formula; space group; system; functional; distance between the slab's top and bottom atomic planes, not counting H [angstrom]; smallest separation between two non-hydrogen atoms [angstrom]
Ge; No. 139; (101)-oriented surface, H-passivated thin film, t = 10.3 Å; LDA; 8.054; 2.415
Si-XII; -; (10-11)-oriented surface, H-passivated thin film, t = 10.5 Å; PBE; 9.423; 2.326
zinc-blende Si₀.₅Ge₀.₅; No. 216; (110)-oriented surface, H-passivated thin film, t = 3.9 Å; r2SCAN; 1.924; 2.384
SnGe; F-43m; (110) surface, 8.6 Å film, hydrogen-capped; PBEsol; 6.395; 2.623
3C-SiC; No. 216; (110)-oriented surface, H-passivated thin film, t = 7.7 Å; r2SCAN; 6.145; 1.868
ordered Sn₀.₄Ge₀.₆; No. 12; (100)-oriented surface, H-passivated thin film, t = 18.7 Å; PBE; 17.61; 2.475
Ge6Si; C2/m; (100) surface, 16.3 Å film, hydrogen-capped; PBE; 15.11; 2.415
SnSi₂Ge₃; No. 156; (11-20)-oriented surface, H-passivated thin film, t = 6.1 Å; PBEsol; 4.322; 2.392
SnGeSi; C2/m; (001) surface, 16.0 Å film, hydrogen-capped; PBEsol; 15.44; 2.344
lonsdaleite (C); -; (10-11)-oriented surface, H-passivated thin film, t = 4.8 Å; PBE; 4.751; 1.529
Si₃GeSn₂; No. 156; (11-20)-oriented surface, H-passivated thin film, t = 6.2 Å; PBEsol; 4.255; 2.341
Si₃Ge₂Sn; No. 44; (100)-oriented surface, H-passivated thin film, t = 6.0 Å; PBEsol; 4.120; 2.380